DFT results

- Ba3GaS4Cl (space group Pnma, no. 62): r²SCAN+rVV10 compression modulus 46 GPa
- La2Pd4AuZn3 (space group P-4m2, no. 115): r²SCAN number of electrons in occupied 5d states per Au atom 9.7, mean energy of the filled gold 5d states measured from the Fermi level -4.64 eV, number of electrons in occupied 3d states per Zn atom 10, mean energy of the filled zinc 3d states measured from the Fermi level -7.32 eV
- HfSn(PO4)2 (space group C2/m, no. 12): r²SCAN electron density-of-states effective mass 7.4 m_0, Nc at room temperature 5.1e+20 per cm³, energy distance from the lowest conduction band to the next 0.54 eV, hole effective mass mh* 1.8 m_0, mdh* 2.9 m_0, valence band effective density of states Nv at room temperature 1.2e+20 per cm³
- ScHfCo2 (space group P4/mmm): r²SCAN average imaginary part of the interband relative permittivity (800–2500 nm) 8.8
- La3Au4Al2 (space group C2/m, no. 12): r²SCAN volume 23.8 A^3/atom
- PdPtSe4 (space group C2/m, no. 12): r²SCAN+rVV10 worst-axis ρ0λ 30.8 ×10⁻¹⁶ Ω m²
- Ca3Zn9In2 (space group Immm, no. 71): r²SCAN compression modulus 59 GPa
- Ca2Ni2Ge (space group C2/c, no. 15): r²SCAN reflectivity (450 nm) 46 %, reflectivity (550 nm) 53 %, reflectivity (633 nm) 55 %, reflectivity (650 nm) 56 %
- SrNi2F8 (space group C2): r²SCAN+U average Bader volume per Sr atom 17.2 Å³, average Bader volume per Ni atom 7.1 Å³, average Bader volume per F atom 13.1 Å³
- LaYNi2Ge2 (space group P-3m1): r²SCAN average Bader volume per La atom 22.4 Å³, average Bader volume per Y atom 15.2 Å³, average Bader volume per Ni atom 17.8 Å³, average Bader volume per Ge atom 23.0 Å³
- Ag12GaSn3 (space group P4/mmm, no. 123): r²SCAN mean Bader effective charge QB of Ag -0.09 e, mean Bader effective charge QB of Ga 0.25 e, mean Bader effective charge QB of Sn 0.26 e
- Pd2Se3S (space group C2/m): r²SCAN+rVV10 C11 82.2 GPa, C12 31.5 GPa, C13 52.8 GPa, C22 156 GPa, C23 65.5 GPa, C33 98.5 GPa